Computed values

Calculations on Pt5Si3Sr2 in No. 72 with r²SCAN yield a first-neighbor distance r(Pt–Si) of 2.40 Å and a first-neighbor distance r(Sr–Pt) of 3.11 Å.